At the r2SCAN level, a Zn atom (bonded to 4 O at 1.93 to 2.15 Å) in amorphous In-Ga-Zn-O (In:Ga:Zn = 1:3:2) (defect-free, melt-quenched sample 6) (remark: such values missed their lab check; a learned potential made the glass) shows a ⁶⁷Zn quadrupole coupling C_Q (eQV_zz/h) of -27.7 MHz and a quadrupolar asymmetry parameter η_Q of 0.43.
According to HSE06, substitutional indium on the zinc site neighboring substitutional chlorine on the selenium site in sphalerite zinc monoselenide (global-minimum configuration found for each charge state) (remark: the pair may not be bound; not checked against measurements) has a (2+/0) CTL above the VBM of 1.65 eV, a rate of change with pressure of E_T − E_V for the (+2/0) level of -34 meV/GPa and a linear pressure coefficient of E_CBM − ε(+2/0) of 106 meV/GPa.
At the HSE06 level, interstitial H (charge 0; as H on metal; nearest metals Zn at 1.7 Å, In at 2.3 Å, In at 2.5 Å, In at 3.1 Å and Zn at 3.2 Å) in amorphous In-Ga-Zn-O (In:Ga:Zn = 5:1:6) (remark: not checked against measurements; a learned potential made the glass; the structure isn't a minimum in HSE06) shows a negative-U indicator E(q) − [E(q+1) + E(q−1)]/2, positive if this form is never stable, counting only the hydride at -1 of 2.04 eV.
According to HSE06 on r2SCAN geometries, an O atom (bonded to 1 Ga and 2 Zn; 3.73 Å from the defect) at interstitial H (charge +1; as a hydroxyl; nearest metals Ga at 2.5 Å, In at 2.6 Å, Ga at 2.6 Å, In at 2.7 Å and In at 2.8 Å) in amorphous In-Ga-Zn-O (In:Ga:Zn = 3:2:1) (remark: such values missed their lab check; a learned potential made the glass) has a ¹⁷O QCC (C_Q) of 5.60 MHz.
According to r2SCAN+rVV10, a surface Hf atom (bonded to 7 O, and to F of the adsorbate; 2.4 Å below the adsorbate-free surface's top heavy atom) beside reacted XeF2 (split into Xe (with no bond to the surface) and 2 × F (on Hf)) on hydroxyl-covered m-HfO2(-111) with terminal OH at 2.3/nm², bridging OH at 2.3/nm² and H2O at 2.3/nm² (surface coverage 0.76 nm⁻²) (remark: other products may be lower) has a shortest Hf–O bond length of 1.99 angstrom, a length of the longest hafnium–oxygen bond of 2.60 angstrom and a d(Hf–F_ads) of 2.31 angstrom.
According to PBEsol ΔSCF on r2SCAN geometries, an interstitial hydrogen atom neighboring substitutional titanium on the hafnium site in zircon-type hafnium(IV) silicate (charge +1, atom: Si with 4 O at 1.60 to 1.71 Å, 2.2 Å from the defect) (remark: such values missed their lab check; the frozen core may make Si's shifts 10 to 20% too large) has a Si 2p core-level binding energy shift from the defect-free crystal of 0.78 eV.
At the r2SCAN+rVV10 level, MoCl5 adsorption on Si0.5Ge0.5(100), each dimer OH-terminated at Si and H-terminated at Ge, in an alternating (zigzag) arrangement along the row (molecular adsorption, coverage 0.82 nm⁻²) (remark: the gap nearly closes, so it's sensitive to the cell and method; one random arrangement of the alloy) shows an adsorbate net charge from Bader analysis of -0.69 e, a change in vacuum level on adsorption of 1.48 eV and a modulus of the adsorbate's Hirshfeld-projected spin magnetic moment of 1.66 μ_B.
At the r2SCAN level, an O atom (bonded to 2 In, 1 Ga and 1 Zn; to 1 In, 1 Ga and 1 Zn without the defect; 3.27 Å from the defect) at an O vacancy (charge 0; the missing O was bonded to 2 In and 2 Zn; nearest metals Zn at 1.6 Å, Zn at 1.7 Å, In at 2.0 Å, In at 2.3 Å and Ga at 3.3 Å) in amorphous In-Ga-Zn-O (In:Ga:Zn = 5:1:3) (remark: such values missed their lab check; a learned potential made the glass; the structure isn't a minimum in HSE06; the sign means little, as η is near 1) shows a ¹⁷O QCC (C_Q) of 2.80 MHz and a quadrupolar asymmetry parameter η_Q of 0.90.
According to RPBE on r2SCAN geometries, copper diffusing by the vacancy mechanism in platinum dialuminide (PtAl2) (space group Fm-3m) (substituting for Al, as a complex with a vacant Al site) (remark: the same calculation in r2SCAN missed its lab check) has an extrinsic diffusion activation energy (fixed vacancy concentration) of 0.83 eV.
At the HSE06 ΔSCF level, an Al atom (bonded to 6 O at 1.86 to 2.06 Å; bonded to the added O; 2.4 Å into the amorphous Al2O3 from the interface) at interstitial O (charge -2; 3.4 Å into the amorphous Al2O3 from the interface) in a stack of orthorhombic Hf0.5Zr0.5O2(100)/amorphous Al2O3 stack (remark: atoms' shifts narrowly missed their lab check; one small model of the interface; the alloy is an ordered stand-in; includes a wider rearrangement of the stack; a lower structure may be missing; the frozen core made Al's shifts 12% off in test molecules) shows a ΔBE(Al 2p) vs. the interior mean of defect-free amorphous Al2O3 of -0.18 eV.
According to PBEsol at r2SCAN's lattice, an interstitial nickel atom neighboring a substitutional aluminum impurity in c-elemental silicon (charge -1, Cs symmetry, atom: the defect's Al, with 4 Si and 1 Ni as neighbours) has a highest local vibrational mode (LVM) frequency with only this atom allowed to move (64-site supercell, single-k-point sampling) of 407 1/cm.
At the ωB97M-V/SMD//B3LYP-D4 level, the second transition state in the aqueous cleavage of the Si-O bond of Si(CH3)(OH)2-OSi(OH)3 (a cluster model of a low-k organosilicate) by H3PO4 with H3O⁺ (3 further explicit waters, etchant at 1 mol/L, its parts already together, associative path; at this point: H transfer) shows a Si-O Wiberg bond order (bond to the leaving group) of 0.43, a central Si atomic charge (IAO) of 1.78 e and an IAO charge on the leaving O of -0.92 e.
According to HSE06, interstitial H (charge 0; as H on metal; nearest metals Zn at 1.8 Å, In at 2.0 Å, Zn at 2.8 Å, Zn at 2.9 Å and Zn at 3.0 Å) in amorphous In-Zn-O with In:Zn = 1:5 (remark: not checked against measurements; a learned potential made the glass; the structure isn't a minimum in HSE06) has a negative-U indicator E(q) − [E(q+1) + E(q−1)]/2, positive if this form is never stable, counting only the hydride at -1 of 1.98 eV.
At the r2SCAN level, an ordered alloy with Ir on 1 of 16 Cu sites in Cu (space group Fm-3m) (neutral Cu15Ir cell of symmetry Im-3m, in tension along [110], other stresses relaxed) shows a strain perpendicular to both the pulling direction and [001] at 1% axial extension of 0.2 %, a strain perpendicular to both the pulling direction and [001] at 2.5% axial extension of 0.4 %, a strain perpendicular to both the pulling direction and [001] at 5% axial extension of 1.0 %, a strain perpendicular to both the pulling direction and [001] at 6.2% axial extension of 1.4 %, a strain perpendicular to both the pulling direction and [001] at 7.5% axial extension of 1.8 % and a strain perpendicular to both the pulling direction and [001] at 8.1% axial extension of 2.1 %.
According to HSE06, an O atom (bonded to 1 H at 1.01 Å and 3 In at 2.18 to 2.28 Å; bonded to the added H; 3.8 Å into the amorphous In2O3 from the interface) at an In vacancy with added 3 H (charge 0; 3.4 Å into the amorphous In2O3 from the interface) in a stack of amorphous In2O3 with an amorphous HfO2 overlayer (remark: one small model of the interface; includes a wider rearrangement of the stack) has a q_IAO(O) in the ground state of -0.76 e.
At the r2SCAN+rVV10 level, the band of the symmetric N-H stretch of weakly hydrogen-bonded NH2 bonded to Si (one mode per cell) at the reacting site before the step N-H* + SiHCl3 → N-SiHCl2* + HCl on β-Si3N4(0001) functionalized with NH2 at 6.0/nm² and NH at 6.0/nm² (1.5 nm² surface cell) (remark: not checked against measurements) shows an integrated IR absorption intensity per cell, polarised along the surface normal of 0.0 km/mol.
According to rev-vdW-DF2 + harmonic transition-state theory, inward diffusion of O at the stepped Ir(211) surface (the most weakly bound atom of an adsorbed layer of 5.5 O atoms/nm² (4 per cell), with the others left on the surface, from its most stable site up to 2.15 Å deep to that 2.15 to 4.3 Å deep) (remark: not checked against measurements) has a lg(k/s⁻¹) at 200 °C of -21.6, a lg(k/s⁻¹) at 300 °C of -15.5 and a lg(k/s⁻¹) at 400 °C of -11.2.
According to DD-PBE0, an intact N2 molecule in the interstitial space of amorphous In–Ga–Zn oxide (In/Ga/Zn = 2/1/1) (remark: a learned potential made the glass; not checked against measurements; a lower hop is often missed; one hop doesn't show how mobile it is) has a spread (1σ) over sites adjacent to voids in the lowest barrier for an elementary N2 diffusion step at charge 0 of 1.27 eV.
At the r2SCAN with HSE06 band edges + a polaron self-interaction correction level, substitutional hafnium on the zinc site in MgZn7Se8 (space group F-43m) (alloy with ordered site occupancy, 4b crystallographic site with 4 adjacent selenium atoms, 2.47 Å away on average) (remark: a lower state may be missing; spin-orbit coupling matters here, and is left out; less sure for a partly filled d or f shell; the host's gap may be too narrow) shows a (2+/+) CTL above the VBM of 1.69 eV and a (2+/+) CTL below the CBM of 0.80 eV.
According to ωB97M-V//ωB97X-D3(BJ), the gas-phase insertion Ti(N(CH3)2)2Cl2 + SiF2 → Ti(N(CH3)2)2(SiClF2)Cl (remark: this method missed its lab check on transition metals' reaction enthalpies) has a reaction enthalpy ΔH_r (298 K) of -68.2 kJ/mol, a ΔG_r at 1 bar and 100 °C of -1.2 kJ/mol, a ΔG_r at 1 bar and 200 °C of 17.6 kJ/mol, a ΔG_r at 1 bar and 300 °C of 36.4 kJ/mol and a ΔG_r at 1 bar and 400 °C of 55.2 kJ/mol.
According to HSE06 on r2SCAN geometries, an O atom (bonded to 3 In and 1 Ga; 3.35 Å from the defect) at an O vacancy with one H 3.7 Å away (charge -1; as H on metal; the missing O was bonded to 2 In and 1 Ga; the metals nearest to the vacant site are In at 2.0 Å, In at 2.0 Å, In at 3.4 Å, In at 3.4 Å and In at 3.5 Å) in amorphous In-Ga-O with In:Ga = 3:1 (remark: such values missed their lab check; a learned potential made the glass; metals trap two of the electrons, and in HSE06 such forms are almost never as stable as charge +1) has a ¹⁷O QCC (C_Q) of 1.93 MHz.
According to HSE06, an O vacancy with added F near the interface of Al2O3 on Ga-terminated GaAs(001) (0.1 Å into the amorphous Al2O3 from interface 1, the upper cation-terminated (001) face of GaAs against Al2O3) (remark: one site in one model; includes a wider rearrangement of the stack; a lower structure may be missing; not checked against measurements) has a binding energy of F relative to an interstitial F 5.5 Å into the amorphous Al2O3, E_F at the valence-band maximum of GaAs (positive = bound) of 0.81 eV, a F dissociation energy to an interstitial site 5.5 Å into a-Al2O3, midgap E_F of GaAs (positive if bound) of 0.81 eV and a F binding energy, E_F at the bottom of the GaAs conduction band, reference interstitial F 5.5 Å into amorphous Al2O3, positive when bound of 0.99 eV.
According to r2SCAN+rVV10, an interstitial chlorine atom in Mg3CdTe4 (space group P-43m) (ordered phase of the alloy) (remark: the guest may have taken a host atom's site) has a minimum Cl–Mg interatomic distance in charge state +1 of 2.47 angstrom.
According to HSE06+rVV10 on r2SCAN+rVV10 geometries, one Nb adatom on free-standing monolayer 1T-PtSe2 with one Pt vacancy (binding site reached from above, in-plane periodic sheet, 47 atoms per cell excluding the adatom) has a highest occupied molecular orbital (HOMO) energy with respect to the vacuum on the atom's side of the sheet of -4.79 eV and a LUMO level, with the atom-side vacuum level as zero of -4.10 eV.
According to RPBE//rev-vdW-DF2, Si2H6(ads) → SiH3SiH2(ads) + H(ads) over Cp-precovered (1.9 per nm²) Co/Si-terminated CoSi(100) (supercell area of 1.56 nm²) has an E_TS − E(separately adsorbed products) of 0.62 eV and an energy of the activated complex relative to the reactant in the gas phase of -0.97 eV.
According to r2SCAN+rVV10, the Co monomer on Mo(110) with a quarter of the first-layer atoms replaced by Ta (remark: functionals disagree on its spin; the added element's arrangement is assumed) has a nearest-neighbour distance to Mo at the preferred adsorption site of 2.42 angstrom, an adatom z coordinate at its ground-state site, with the clean surface's topmost atom at z = 0 of 1.73 angstrom, a Bader charge at the preferred adsorption site of -0.28 e and an adatom spin moment magnitude (Hirshfeld) at the preferred adsorption site of 2.01 μ_B.
At the r2SCAN-D4/SMD//B3LYP-D4 level, the aqueous cleavage of the Si-O bond of Si(OH)-O at a bridgehead of the cage Si(OSiH2O)3SiH (a cluster model of SiO2) by water (helped by H3PO4) (1 M etchant, 3 more waters treated explicitly, associative channel) (remark: this method missed its lab check) shows a ΔG of the reactant complex vs. separated reactants (25 °C) of 16.8 kJ/mol, a Gibbs free energy of the first transition state (Si-O bond formation and H transfer) relative to the separated reactants at 25 °C of 75.0 kJ/mol, a Gibbs free energy of the intermediate (adduct) relative to the separated reactants at 25 °C of 75.1 kJ/mol, a ΔG‡ of the second TS (Si–O scission with H transfer, 25 °C) measured from the separated reactants of 74.2 kJ/mol and a product-complex free energy at 25 °C, referenced to the free reactants of 18.0 kJ/mol.
At the HSE06-D3(BJ)//r2SCAN+rVV10 level, the reaction P2(g) → P2* (adsorption of a growth species) on bare (110) face of AlAs (cell area 1.36 nm²) (remark: its k-points omit Γ, so the gap may be too wide) shows a calculated gap between the slab's highest occupied and lowest unoccupied levels, surface states included, before adsorption of 2.20 eV, a slab HOMO before adsorption w.r.t. the vacuum level of -6.00 eV, a lowest unoccupied state of the slab without the adsorbate, relative to E_vac of -3.80 eV, a calculated slab band gap after adsorption of 1.99 eV, an E_HOMO − E_vac of the slab with the molecule adsorbed of -5.89 eV and a LUMO of the slab with the adsorbed molecule vs. vacuum of -3.90 eV.
At the HSE06 level, a vacant Si site holding 3 added H near the interface between amorphous SiO2 and the amorphous InGaZnO4 beneath it (1.8 Å deep in a-SiO2, measured from interface 1) (remark: one site in one model) shows a net spin magnetic moment in charge state 0 of 1 μ_B and a largest atomic Hirshfeld spin population, on O, charge state 0 of 0.92 μ_B.
At the HSE06 level, a Ga dangling bond (back-bonds to two As and one O) near Al2O3 on In0.5Ga0.5As(001) with a cation-terminated surface (0.5 Å into the In0.5Ga0.5As from interface 1, the upper cation-terminated (001) face of In0.5Ga0.5As against Al2O3, total charge 0, reaction: among the atoms of Ga• + NH3, a step that breaks N-H and forms Ga-H and Al-O) (remark: one path at one site in one model; an end point may not be fully relaxed; not checked against measurements) shows an E_IS relative to neutral DB + NH3(g) of -0.22 eV.
According to RPBE+D4, interstitial C at the coincidence interface of Si-terminated CoSi2(111) with two sheets of graphene (one solute in every 1.10 nm², 3:7 surface cells coincident, 10.9° twist, graphene lattice strained by 0.1% and 0.1%) (remark: not checked against measurements; an idealized interface, with no sites tried inside the graphene; it's nearly two separate defects in one place) has a segregation energy from its most stable form, which pushes one Co off its site into an interstice, in bulk CoSi2 (negative if bound) (most stable site) of -0.91 eV.
At the RPBE level, diffusion of O along the (20-21)[1-210] symmetric tilt GB in hcp Ru (remark: the same calculation in r2SCAN missed its lab check) shows a solute segregation energy from the preferred site in bulk ruthenium (negative for binding) of -1.06 eV.